transition state of the gas-phase oxidative addition Rh(hfac)(CO) + HCl → RhH(hfac)Cl(CO), singlet path, step 1 of 2; hfac: hexafluoroacetylacetonate
functional: ωB97X-D3(BJ)
Cl–H distance (bond broken in the reaction): 1.34 Å
chlorine-hydrogen bond order from Mayer analysis for the bond that the reaction breaks: 0.81
Rh-Cl internuclear distance for the bond formed in going from reactants to products: 2.42 Å
MBO of the Rh–Cl bond that forms in the reaction: 0.52
Rh-H internuclear distance for the bond formed in going from reactants to products: 2.00 Å
MBO of the Rh–H bond that forms in the reaction: 0.18

antipolar orthorhombic (Pbca) Hf0.5Zr0.5O2 with Ge on 6.25% of the cation sites and Ce on 6.25% of the cation sites, stress-free, one quasi-random Hf14Zr14Ge2Ce2O64 cell
functional: r2SCAN
remark: not checked against measurements
smallest pseudocubic lattice constant: 5.044 Å
intermediate pseudo-cubic cell parameter: 5.091 Å
longest pseudocubic axis: 5.242 Å

hydroxylated monoclinic ZrO2(001) surface (7.5 bridging OH/nm²), N atom (in C8H24N4Ta; bonded to 2 C and Ta; one of 2 alike) of the adsorbed product of the step O-H* + Ta(NMe2)5 → O-Ta(NMe2)4* + HNMe2, 0.93 nm⁻² coverage
functional: HSE06 ΔSCF on r2SCAN+rVV10 geometries
remark: not checked against measurements; the product may have lower forms
N 1s core-level shift referenced to N with 2 C neighbours and one Ta neighbour in Ta(NMe2)5 vapour, averaged over 5 such atoms: -0.12 eV

C-type Sc2O3, Al-on-Sc substitution complexed with a F-on-O substitution, charge -1, C1 symmetry, atom: the defect's F, with 1 Al, 3 Sc and 3 O as neighbours
functional: r2SCAN
largest principal self-force constant with all other atoms frozen: 11.9 eV/Å²
middle eigenvalue of the on-site force-constant matrix with all other atoms held fixed: 5.97 eV/Å²
on-site force constant along the softest direction (all other atoms fixed): 4.82 eV/Å²

amorphous gallium zinc oxide with an atomic Ga:Zn ratio of 5:1, Ga atom (neighbours O at 1.84, 1.89, 1.92, 2.06 and 2.09 Å; nearest metal Ga at 2.88 Å; 2.98 Å from the defect) at an O vacancy (charge +1; the missing O was bonded to 4 Ga; nearest metals Ga at 1.8 Å, Ga at 2.0 Å, Ga at 2.2 Å, Ga at 2.4 Å and Ga at 3.0 Å)
functional: r2SCAN
remark: a learned potential made the glass; this form is never the stable one in HSE06
integrated s spin density within the atom's PAW sphere: 0.007 electrons
l = 1 projected spin population in the atom's PAW augmentation sphere: 0.005 electrons
d spin density integrated over the atom's PAW sphere: 0.001 electrons

amorphous In2O3, In atom (bonded to 6 O; 2.69 Å from the defect) at interstitial H (charge +1; as a hydroxyl; nearest metals In at 2.4 Å, In at 2.7 Å, In at 2.7 Å, In at 2.8 Å and In at 2.8 Å)
functional: HSE06 on r2SCAN geometries
remark: such values missed their lab check, which had only other elements; a learned potential made the glass
C_Q(¹¹⁵In): -185 MHz

V_Ga near the Si3N4/Al0.25Ga0.75N interface on the polar faces of Al0.25Ga0.75N, d = 5.8 Å from interface 1 on the Al0.25Ga0.75N side, metal-polar Al0.25Ga0.75N (0001) contacting Si3N4, 4×N coordination
functional: HSE06
remark: one site in one model; the defect moves or rebonds away from this site; this method missed its lab check; includes rebonding
1D configuration coordinate offset ΔQ, charge states +2/0: 10.9 amu^½ Å

(0001)-oriented wurtzite Al0.67Sc0.33N sandwiched between bottom W(110) and top Al(111) in short circuit, 8 cation planes thick, ordered alloy with zigzag chains of the rarer cation, bcc W and fcc Al strained to fit the film, abrupt single-domain model, polarized toward the top interface
functional: PBEsol with a finer k-mesh on r2SCAN+rVV10 geometries
remark: the same calculation in HSE06 missed its lab check
Φ_n (P pointing away from the interface): 0.68 eV
Schottky barrier for electrons Φ_Bn (P toward the contact): 0.85 eV
hole barrier height for polarization directed away from the interface: 2.12 eV
depth of the valence-band maximum below the electrode Fermi level (P toward the interface): 1.96 eV

a-In–Ga–Zn–O with cation ratio In:Ga:Zn = 2:1:2, O atom (bonded to 2 In and 1 Zn; 3.12 Å from the defect) at an O vacancy with one H 2.2 Å away (charge -1; as H on metal; the missing O was bonded to 1 In and 3 Zn; the metals nearest to the vacant site are Zn at 1.5 Å, In at 1.9 Å, Zn at 2.4 Å, Zn at 2.5 Å and Zn at 3.7 Å)
functional: r2SCAN
remark: such values missed their lab check; a learned potential made the glass; metals trap two of the electrons, and in HSE06 such forms are almost never as stable as charge +1
¹⁷O quadrupole coupling C_Q (eQV_zz/h): 4.38 MHz
quadrupolar asymmetry: 0.63

monoclinic HfO2, Lu-on-Hf substitution, charge 0, spin 1/2, about C1 symmetry, nucleus: O with 2 Hf at 2.01 to 2.03 Å and 1 Lu at 2.24 Å, 2.85 Å from the atom with the most spin
functional: DD-PBE0 on HSE06 geometries
remark: a lower, rearranged state exists
isotropic ¹⁷O hyperfine constant A_iso: -2.70 MHz
¹⁷O anisotropic HFCC A_aniso (A∥ = A_iso + 2A_aniso): -4.62 MHz
eQV_zz/h at the ¹⁷O nucleus: 1.14 MHz
Voronoi spin population of the atom: 0.025 electrons

(Sc, Mo)-codoped t-Hf0.5Zr0.5O2 (P42/nmc) with dopants on 12.5% and 6.25% of cation sites, respectively, 0 GPa, Hf13Zr13Sc4Mo2O64 quasirandom supercell, single configuration
functional: PBEsol
remark: the same calculation in r2SCAN+rVV10 missed its lab check; the tetragonal cell is distorted, and is tetragonal only on average
orientationally averaged static dielectric constant, clamped cell: 40.7
smallest principal value of ε_r^S (static): 24.3
median principal value of the static relative permittivity tensor, constant strain: 41.9
largest principal static ε_r at constant strain: 55.8

lone Ta adatom on 3% biaxially compressed Cu(111)
functional: r2SCAN+rVV10
adatom–Cu bond length (shortest) at the lowest-barrier diffusion transition state: 2.35 Å
perpendicular height at the transition state for the most favourable hop, referenced to the clean surface's highest atom: 1.83 Å
Bader charge at the saddle point of the lowest-barrier hop: 0.69 e
magnitude of the adatom's Hirshfeld spin moment at the transition state of the lowest-barrier hop: 1.95 μ_B

Al2O3 (amorphous, 7.2 surface OH per nm²), C atom (bonded to 3 H and C; 5.3 Å above the adsorbate-free surface's top heavy atom; one of 3 alike) of intact adsorbed Zr(NEtMe)4, 0.45 nm⁻² coverage
functional: HSE06 ΔSCF on r2SCAN+rVV10 geometries
remark: not checked against measurements; one small patch, and a learned potential made the glass; the surface is metastable, as it has a lower form; at best metastable, as a reacted form is lower; a bond of the surface opens
C 1s binding energy shift vs. C bonded to 3 H and C in gas-phase TEMAZ: 0.11 eV

cubic ordered AlSb0.75As0.25 in No. 215, Ge-on-As substitution, alloy with ordered site occupancies
functional: HSE06
remark: not checked against measurements
most positive stable charge state: 0.00 e
lowest value of q among the stable charge states: -1 e

the gas-phase reaction InMe2(StBu) → InMe2(SH) + Me2C=CH2
functional: transition-state theory on PBE0-D3(BJ)
remark: not checked against measurements
log10 k_uni (s⁻¹) in the high-pressure limit at 400 °C: -2.6

bulk diffusion of Si in Mo
functional: r2SCAN
remark: this method missed its lab check
activation energy for migration of the Si–vacancy pair on Mo sites: 1.37 eV

Si_C near the 4H-SiC(1-100)/SiO2 interface, 5.6 Å past interface 2 into 4H-SiC, position bonded to 4 silicon atoms
functional: HSE06
remark: one site in one model; this method missed its lab check
defect effective U parameter centered on charge state +1: 0.54 eV

free-standing (100) slab of polar orthorhombic (Pca21) HfO2 with 6 cation layers, polar along c, bare 1×2 cell, Zr-doped (1 Zr for Hf per 51 Å² cell), dopants at the outermost cation layer
functional: PBEsol on r2SCAN+rVV10 geometries
remark: the same calculation in r2SCAN+rVV10 missed its lab check
segregation energy from the film's middle (negative if favorable): -0.118 eV per Zr

clean Cu2O(111), Si atom (in C8H21N2Si; bonded to H and 2 N, and to O of the surface) of reacted SiH2(NHtBu)2 (split into C8H21N2Si (on Cu and O) and OH (with O from the slab, with no bond to the surface)), 0.81 nm⁻² coverage
functional: PBEsol ΔSCF on r2SCAN+rVV10 geometries
remark: not checked against measurements; another termination may be more stable; the surface is metastable, as it has a lower form; includes a rearrangement of the slab; other products may be lower
core-level Si 2p3/2 binding-energy shift (relative to Si bonded to 2 H and 2 N in gaseous SiH2(NHtBu)2): 0.59 eV

amorphous HfF4, reaction Hf* + 4 F* + 3 CH3OH(g) → Hf vacancy + HfF(OCH3)3(g) + 3 HF(g) at a top Hf atom (originally bonded to 6 F), 1.39 nm² surface cell
functional: r2SCAN+rVV10
remark: this method missed its lab check on which materials etch; one site of one small amorphous model
overall energy of reaction per atom etched: 4.31 eV

amorphous gallium zinc oxide with an atomic Ga:Zn ratio of 1:5, O atom (bonded to 1 Ga and 3 Zn; to 1 Ga and 2 Zn without the defect; 3.80 Å from the defect) at interstitial H (charge +1; as a hydroxyl; nearest metals Zn at 2.4 Å, Zn at 2.5 Å, Zn at 2.5 Å, Zn at 2.6 Å and Zn at 2.6 Å)
functional: HSE06 on r2SCAN geometries
remark: such values missed their lab check; a learned potential made the glass
¹⁷O quadrupole coupling C_Q (eQV_zz/h): 4.00 MHz

rutile SnO2, Au-on-Sn substitution, charge 0, spin 1/2, about C2h symmetry, nucleus: Au with 6 O at 2.01 to 2.20 Å, part of the defect and with the most spin
functional: HSE06
remark: transition-metal guests' couplings missed their lab check; the orbital term is left out, and may be large
A(¹⁹⁷Au) principal value (smallest in magnitude): -52.1 MHz
intermediate-magnitude principal value of the ¹⁹⁷Au hyperfine tensor: -108 MHz
largest-magnitude principal value of the ¹⁹⁷Au hyperfine tensor: -111 MHz
core-polarization term of ¹⁹⁷Au A_iso: -77.8 MHz

a-In–Ga–Zn–O with cation ratio In:Ga:Zn = 5:1:6, O atom (bonded to 2 In and 1 Ga; to 3 In and 1 Ga without the defect; 3.43 Å from the defect) at interstitial H (charge -1; as a hydroxyl; nearest metals Zn at 2.6 Å, In at 2.7 Å, Ga at 2.8 Å, Zn at 2.8 Å and In at 2.8 Å)
functional: HSE06 on r2SCAN geometries
remark: such values missed their lab check; a learned potential made the glass; it may ionize in a larger cell; metals trap two of the electrons, and in HSE06 such forms are almost never as stable as charge +1
¹⁷O quadrupole coupling C_Q (eQV_zz/h): 4.52 MHz

rhombohedral BaTiO3, Au-on-Ti substitution
functional: DD-RSH-CAM
remark: a further charge may be stable
most positive stable charge state: 1 e
lowest value of q among the stable charge states: -3 e